Computed values

When tetragonal (P42/nmc) Hf0.5Zr0.5O2 with Ga on 6.25% of the cation sites and compensating vacancies on 1.56% of the O sites (clamped to the polar phase's (111) plane at -1% biaxial strain, in its own lowest orientation, one quasi-random Hf15Zr15Ga2O63 cell) is calculated with r2SCAN+rVV10 (remark: the tetragonal cell is distorted, and is tetragonal only on average), the volume per cation is 33.18 Å³ and the σin-plane, mean (+ tensile, − compressive) is 0.0 GPa.
When Pca2₁ HfO2 with 12.5% Ti on the cation sites ((001) film, 0% biaxial strain, one Hf28Ti4O64 SQS) is calculated with r2SCAN+rVV10, the volume per cation is 32.54 Å³, the average polar distortion amplitude per anion, measured from the fluorite positions is 0.279 Å and the σin-plane, mean (+ tensile, − compressive) is 0.0 GPa.